Simulation summary

gas-phase reaction AlCl2F → AlClF + Cl
functional: optB88-vdW//PBE0-D3(BJ)
remark: not checked against measurements
enthalpy of reaction at 298 K: 459.1 kJ/mol

the gas-phase reaction NbF5 → NbF4 + F
functional: optB88-vdW//PBE0-D3(BJ)
remark: not checked against measurements
enthalpy of reaction at 298 K: 555.5 kJ/mol

ligand redistribution Al(CH3)2Cl(g) + AlH3(g) → AlH(CH3)Cl(g) + AlH2(CH3)(g)
functional: CCSD(T)//ωB97X-D3(BJ)
remark: not checked against measurements
ΔH_rxn at 298 K: 4.2 kJ/mol

the gas-phase addition WO2Cl2 + SiH4 → W(SiH3O)(OH)Cl2
functional: PBE0-D3(BJ)//ωB97X-D3(BJ)
remark: not checked against measurements; strong spin-orbit coupling is left out
ΔH_rxn at 298 K: 14.2 kJ/mol

the gas-phase reaction CH3CH(CH3)NCH2 → CH3CHCH3 + CH2N
functional: ωB97M-V//PBE0-D3(BJ)
remark: not checked against measurements
enthalpy of reaction at 298 K: 304.5 kJ/mol

gas-phase reaction HfCpCl3 + SiH3NHSiH3 → Hf(N(SiH3)2)Cl3 + CpH, second reactant: a molecular model of an imide bridge; surface modeled: silicon nitride
functional: CCSD(T)//ωB97X-D3(BJ)
remark: not checked against measurements
ΔH_rxn at 298 K: 72.6 kJ/mol

gas-phase reaction SiH3(OMe) → SiH2 + MeOH
functional: CCSD(T)//PBE0-D3(BJ)
remark: not checked against measurements
enthalpy of reaction at 298 K: 312.2 kJ/mol

gas-phase reaction Ti(N(CH3)2)2Cl2 → TiH(N(CH3)2)Cl2 + CH3NCH2
functional: ωB97M(2)//PBE0-D3(BJ)
remark: not checked against measurements
enthalpy of reaction at 298 K: 228.0 kJ/mol

gas-phase reaction Sc(dmap)3 + H2O → Sc(OH)(dmap)2 + Hdmap, dmap: 1-dimethylamino-2-propoxo
functional: r²SCAN-D4//PBE0-D3(BJ)
remark: not checked against measurements
enthalpy of reaction at 298 K: 9.6 kJ/mol

the gas-phase ligand exchange Al(C2H5)3 + AlH3 → AlH(C2H5)2 + AlH2(C2H5)
functional: PBE0-D3(BJ)//ωB97X-D3(BJ)
remark: not checked against measurements
ΔH_rxn at 298 K: -0.4 kJ/mol

gas-phase reaction Ti(NHMe)(NMe2)3 → TiH(NMe2)3 + HN=CH2
functional: PBE0-D3(BJ)
remark: not checked against measurements
enthalpy of reaction at 298 K: 209.6 kJ/mol
reaction entropy change at 298 K, 1 bar: 146 J/(mol K)

gas-phase reaction Al(C2H5)2(CH3) → Al(C2H5)(CH2)(CH3) + CH3
functional: ωB97M-V//PBE0-D3(BJ) in PySCF
remark: not checked against measurements
enthalpy of reaction at 298 K: 343.7 kJ/mol

the gas-phase reaction Co(acac)(cod) + H2 → CoH(cod) + Hacac, acac: acetylacetonato, cod: 1,5-cyclooctadiene
functional: ωB97M-V//PBE0-D3(BJ)
remark: not checked against measurements; a ground state's spin is unsure
enthalpy of reaction at 298 K: 179.7 kJ/mol
reaction Gibbs energy, ΔrG, at T = 298 K and p = 1 bar: 155 kJ/mol
reaction Gibbs energy, ΔrG, at T = 500 K and p = 1 bar: 137 kJ/mol
reaction Gibbs energy, ΔrG, at T = 700 K and p = 1 bar: 119 kJ/mol

gas-phase reaction Al(CH2CHCH2)I2 → Al(CH2CHCH2)I + I
functional: ωB97M-V//PBE0-D3(BJ)
remark: not checked against measurements
enthalpy of reaction at 298 K: 321.9 kJ/mol

the gas-phase reaction Al(iPr)3 → AlH(iPr)2 + propene
functional: ωB97M-V//PBE0-D3(BJ)
remark: not checked against measurements
enthalpy of reaction at 298 K: 100.8 kJ/mol
reaction Gibbs energy, ΔrG, at T = 298 K and p = 1 bar: 48 kJ/mol
reaction Gibbs energy, ΔrG, at T = 500 K and p = 1 bar: 11 kJ/mol
reaction Gibbs energy, ΔrG, at T = 700 K and p = 1 bar: -27 kJ/mol

gas-phase oxidative addition WCp2 + SiH2Cl2 → WH(SiHCl2)Cp2
functional: ωB97M-V//ωB97X-D3(BJ)
remark: this method missed its lab check on transition metals' reaction enthalpies; strong spin-orbit coupling is left out
ΔH_rxn at 298 K: -227.3 kJ/mol
Gibbs free energy of reaction at 100 °C and 1 bar: -154.2 kJ/mol
Gibbs free energy of reaction at 200 °C and 1 bar: -134.3 kJ/mol
Gibbs free energy of reaction at 300 °C and 1 bar: -114.6 kJ/mol
Gibbs free energy of reaction at 400 °C and 1 bar: -94.9 kJ/mol

gas-phase reaction ZrEt4 → ZrHEt3 + C2H4
functional: ωB97M(2)//PBE0-D3(BJ)
remark: not checked against measurements
enthalpy of reaction at 298 K: 115.9 kJ/mol

gas-phase oxidative-addition pathway from IrCl(CO)2 + H2 to IrH2Cl(CO)2
functional: PBE0-D3(BJ)//ωB97X-D3(BJ)
remark: the same calculation in ωB97M-V missed its lab check on transition metals' reaction enthalpies
ΔH_rxn at 298 K: -67.3 kJ/mol

gas-phase oxidative addition Ir(MeCp) + CH3OH → IrH(CH3O)(MeCp)
functional: r²SCAN-D4//ωB97X-D3(BJ)
remark: the same calculation in ωB97M-V missed its lab check on transition metals' reaction enthalpies; strong spin-orbit coupling is left out
ΔH_rxn at 298 K: -287.6 kJ/mol

gas-phase reaction Al(N(CH3)2)2(Me-amd) → Al(CH3NCH2)(N(CH3)2)(Me-amd) + H, Me-amd: N,N'-dimethylacetamidinate
functional: r²SCAN+rVV10//PBE0-D3(BJ)
remark: not checked against measurements
enthalpy of reaction at 298 K: 351.4 kJ/mol

the gas-phase ligand exchange AlF3 + SiH2Cl2 → AlHF2 + SiHCl2F
functional: CCSD(T)//ωB97X-D3(BJ)
remark: not checked against measurements
ΔH_rxn at 298 K: 24.2 kJ/mol

gas-phase reaction WBr5 → WBr4 + Br
functional: PBE0-D3(BJ)
remark: not checked against measurements; spin-orbit coupling is treated only roughly
enthalpy of reaction at 298 K: 197.9 kJ/mol
ΔS at 298 K and 1 bar: 134 J/(mol K)

gas-phase reaction CaCp2 + H2O → CaCp(OH) + CpH
functional: ωB97M-V//PBE0-D3(BJ)
remark: not checked against measurements
enthalpy of reaction at 298 K: 62.9 kJ/mol
reaction Gibbs energy, ΔrG, at T = 298 K and p = 1 bar: 56 kJ/mol
reaction Gibbs energy, ΔrG, at T = 500 K and p = 1 bar: 50 kJ/mol
reaction Gibbs energy, ΔrG, at T = 700 K and p = 1 bar: 44 kJ/mol

gas-phase reaction Ni(tmeda)Cl2 → NiCl2 + tmeda, tmeda: tetramethylethylenediamine
functional: PBE0-D3(BJ)
remark: not checked against measurements
enthalpy of reaction at 298 K: 224.5 kJ/mol
ΔS at 298 K and 1 bar: 181 J/(mol K)